We ran HSE06 on BaSr3Cu2As2O2 in No. 6 and found that its heat of formation is -1.5 eV per atom.

We ran optB88-vdW on a neutral missing Sb atom (site 2 of 5) in Ga6PSb5 in No. 6 (supercell size: 24 atoms) and found that its density of states within about 0.4 eV of the Fermi energy is 0.144 states/eV per atom.

When the Mn2IrAl(110) surface in No. 216 (4.1 Å thin film) is calculated with LDA, the magnetic moment is 2.1 μB per atom.

When Zr on the Nb site (site 2 of 2) in Nb2MoO8 in No. 1 (substituted fraction x = 1/6) is calculated with optB88-vdW, the calculated largest spacing between adjacent energy levels near the Fermi level is 1.835 eV and the calculated E_gap (HOMO-LUMO) is 0.000 eV.